DFT results

r2SCAN meta-GGA run on β-ZrSi, +2.25% axial strain in the [100] direction finished: average DOS within approximately ±0.2 eV of the Fermi level = 0.256 states/eV per atom, Fermi velocity averaged over the Fermi surface = 4.886 10⁵ m/s, ΔE vs. the undeformed cell = 4.789 meV/atom, uniaxial stress (tension positive) = 3.887 GPa
r2SCAN meta-GGA run on LaGdGeN2O2 [P3m1] finished: magnetization M = 1.00 μ_B/atom
r2SCAN meta-GGA run on CdO [Fm-3m], lattice fixed to that of CaO finished: calculated energy band gap = 0.00 eV [experiment: unstrained CdO (Fm-3m): optical gap = 2.1 eV (mostly optical values, may exceed electronic gap)]
GGA-PBEsol run on ZnAg3 [Pm-3m] finished: wavenumber of the lowest-lying optical phonon at the Brillouin zone centre (negative if imaginary) = 105.9 1/cm
r2SCAN meta-GGA run on FeZnPb2O6 [R3], -1.5% uniaxial strain along [0001] finished: average DOS within approximately ±0.2 eV of the Fermi level = 0.187 states/eV per atom, DOS spin polarization near EF = -83.10 %, largest local magnetic moment (spin contribution) = 3.976 μ_B, ΔE vs. the undeformed cell = 1.329 meV/atom, uniaxial stress (tension positive) = -2.014 GPa
DFT-LDA run on RhCaH6 [R-3m] finished: calculated energy band gap = 0.00 eV
SevenNet-0 (machine-learned potential) run on Heusler Rh2MnSi finished: mean atomic volume = 13.5 Å³ per atom
PET-OMat-S (machine-learned potential) run on AlCoSrO6 [P-31c] finished: compression modulus = 90 GPa
SevenNet-0 (machine-learned potential) run on Cu2Ag2Pt3 [I4mm] finished: ΔEf = -0.01 eV per atom
r2SCAN meta-GGA run on PbMg2S3 [P-3m1] finished: mean atomic volume = 20.4 Å³ per atom
rVV10 run on Ti2VTaSe8 [P-1] finished: magnetization M = 0.13 μ_B/atom
r2SCAN meta-GGA run on Ti2SiGeO8 [I-4m2], on the lattice of Hf2SiGeO8 finished: elastic stiffness c11 = 214.8 GPa, elastic stiffness c12 = 29.15 GPa, elastic stiffness c13 = 121.8 GPa, elastic stiffness c33 = 363.7 GPa, elastic stiffness c44 = -7.76 GPa
GGA-PBEsol run on In2PSb [P-4m2] finished: mean atomic volume = 23.6 Å³ per atom
r2SCAN+rVV10 run on Co3GeTe2 [P6_3/mmc] finished: density = 7.828 g/cc, average nearest-neighbor distance = 2.437 angstrom, unit cell dimension a = 3.899 angstrom, unit-cell parameter c = 16.26 angstrom, first-shell ⟨d⟩ at the Co site = 2.535 angstrom
BEEF-vdW run on HfCoPdIn [P-43m] (remark: doubtful) finished: average DOS within approximately ±0.4 eV of the Fermi level = 0.620 states/eV per atom, largest local magnetic moment (spin contribution) = 1.036 μ_B
r2SCAN+rVV10 run on FePdNi [I4mm] (remark: doubtful: it includes the strain energy of another functional's geometry) finished: total-energy difference E − E_C2/m = 12.68 meV/atom